DFT results

Crystal & Case & Method & Remark & Electronic energy change of the reaction, ΔE [eV] & Reaction free energy at 200 °C with each gas at 1 bar [eV] & Reaction free energy at 300 °C with each gas at 1 bar [eV] & Reaction free energy at 400 °C with each gas at 1 bar [eV] \\
\hline
reaction MoCp(CO)2(NO)(g) + 4 HCOOH(g) → Mo(s) + 11 CO(g) + 13/2 H2(g) + 1/2 N2(g) & - & rev-vdW-DF2 & this method missed its lab check, putting depositions too far uphill & 11.47 & 0.87 & -0.94 & -2.76 \\
the reaction Ru(cod)(CO)3(g) + 19/2 O2(g) → Ru(s) + 11 CO2(g) + 6 H2(g) & cod: 1,5-cyclooctadiene & optB88-vdW//rev-vdW-DF2 & this method missed its lab check, putting depositions too far uphill & -38.26 & -42.69 & -43.44 & -44.20 \\
the reaction Ir(CH2CHCHCH2)Cp(g) + 5/8 CH3OH(g) → Ir(s) + 9/4 CH2CHCHCH2(g) + 5/8 CO(g) & - & RPBE//rev-vdW-DF2 & this method missed its lab check, putting depositions too far uphill & 0.08 & -1.21 & -1.45 & -1.70 \\
reaction NiCl2(g) + 15/4 SiH3Cl(g) → NiSi2(s) + 1/2 SiCl4(g) + 5/4 SiHCl3(g) + 5 H2(g) & - & RPBE//rev-vdW-DF2 & this method missed its lab check, putting depositions too far uphill & -3.41 & -4.03 & -4.13 & -4.24 \\
the reaction 3 Al(CH3)3(g) + 1/2 [RhCl3]2(g) + 3/2 H2(g) → Rh(s) + 3 Al(CH3)2Cl(g) + 3 CH4(g) & - & RPBE//rev-vdW-DF2 & this method missed its lab check, putting depositions too far uphill & -7.16 & -7.31 & -7.39 & -7.46 \\
the reaction MoCl5(g) + 13/4 SiH4(g) → MoSi2(s) + 5/4 SiCl4(g) + 13/2 H2(g) & - & rev-vdW-DF2 & this method missed its lab check, putting depositions too far uphill & -5.09 & -6.74 & -7.05 & -7.36 \\
the reaction TaI5(g) + 13/2 SiH3Cl(g) → TaSi2(s) + 5/4 SiI4(g) + 13/4 SiH2Cl2(g) + 13/2 H2(g) & - & rev-vdW-DF2 & this method missed its lab check, putting depositions too far uphill & -2.01 & -3.72 & -4.04 & -4.36 \\
the reaction Sc(Me-amd)Cp2(g) + 3 Al(CH3)3(g) → Al3Sc(s) + 21/5 CpH(g) + 2 HCN(g) + 47/5 H2(g) & Me-amd: N,N'-dimethylacetamidinate & optB88-vdW//rev-vdW-DF2 & this method missed its lab check, putting depositions too far uphill & 11.71 & 3.90 & 2.64 & 1.38 \\